Calculated properties

monoclinic PbGe (Cm) by v2-sregTM -> density of states within about 0.2 eV of the Fermi energy 0.300 states/eV per atom
cubic GaCuGe (F-43m) by HSE06 -> density of states within about 0.2 eV of the Fermi energy 0.267 states/eV per atom, average vF 13.21 10⁵ m/s